Computed values

[HLE17] ordered Al₀.₇₅In₀.₂₅OCl (Fmm2): mean electron mass = 0.62 m_e
[MGGAC] ZnIn₂SnP₄ (I-42m): mean electron mass = 0.14 m_e
[HSE06] Mg₂Zr₃O₈ (C2/m) (remark: doubtful): mean electron mass = 1.26 m_e
[optPBE-vdW] BaSr₂Tl₃S₃Cl₃ (Cm): mean electron mass = 0.36 m_e